First-principles data

A neutral Si monovacancy (V_Si) (site 2 of 3) in Ga1 La2 Rh3 Si4 [P-4m2, tetragonal] (30-atom cell, chemical potentials of the pure elements) was studied in HSE (remark: doubtful: it includes the strain energy of another functional's geometry), where its formation enthalpy equals 2.12 eV. An Au substitutional on Ni (Au_Ni) in Al3 Co1 Cu1 Ni1 [P4mm, tetragonal] (sublattice concentration 1/4) was studied in r²SCAN+rVV10, where its electronic density of states near the Fermi level (within about 0.4 eV) equals 0.261 states/eV per atom, its spin polarization P close to the Fermi level equals 11.15 %, its M_tot per cell equals 2.354 Bohr magnetons and its max. atomic spin moment m_s equals 0.844 Bohr magnetons.